{"formula": "ordered Sc0.125Al0.875N", "sg": "Cm, no. 8", "case": "scandium-site iridium, ordered alloy", "xc": "hybrid DFT (HSE06)", "remark": "spin-orbit coupling matters here, and is left out; less sure for a partly filled d or f shell; the host's gap may be too narrow", "(2-/1-) double acceptor level above the valence band [eV]": 4.27, "(2-/1-) double acceptor level below the conduction band [eV]": 1.07}